First-principles data

We ran transition-state theory on RPBE//r2SCAN+rVV10 on the etch step (*O)2SiF2 + HBr(g) → (*O)SiBrF2 + *OH (HBr breaking the Si-O back bond; once the site has reacted with 1 HF) on amorphous SiO2 surface with a coverage of 4.1 OH/nm² (at the Si that starts bonded to F at 1.57, F at 1.58, O at 1.60 and O at 1.61 Å, whose 1.61 Å bond breaks, 1.45 nm² cell) (remark: r2SCAN+rVV10 missed its lab check on barriers; one patch of a glass that a learned potential made; one site of one small amorphous model; the surface is metastable, as it has a lower form) and found that its base-10 logarithm of the reaction rate in s⁻¹ per unoccupied site, starting from the gaseous reactant at 1 Torr and 25 °C is -21.5, its base-10 logarithm of the reaction rate in s⁻¹ per unoccupied site, starting from the gaseous reactant at 1 Torr and 250 °C is -11.4 and its base-10 logarithm of the reaction rate in s⁻¹ per unoccupied site, starting from the gaseous reactant at 1 Torr and 600 °C is -6.0.

We ran transition-state theory on rev-vdW-DF2//r2SCAN+rVV10 on the etch step F2(g) → F (on a further Si and a further Si) + F (on a further Si), with the surface's Si-Si parted (the first reaction of F2 near the C-Si back bond of (*Si)CF3; once the site has reacted with 2 F2; C in place of the reacting Si atom) on F/Si(100)-(2×1) with F-Si-Si-F dimers (1.18 nm² cell) (remark: r2SCAN+rVV10 missed its lab check on barriers; another bond may react more easily; the saddle may be that of another motion) and found that its base-10 logarithm of the reaction rate in s⁻¹ per unoccupied site, starting from the gaseous reactant at 1 Torr and 25 °C is 2.9, its base-10 logarithm of the reaction rate in s⁻¹ per unoccupied site, starting from the gaseous reactant at 1 Torr and 250 °C is 3.0, its base-10 logarithm of the reaction rate in s⁻¹ per unoccupied site, starting from the gaseous reactant at 1 Torr and 600 °C is 3.2 and its log10 of the rate constant in s⁻¹ for passage from the adsorbed state through the TS at 25 °C is 10.7.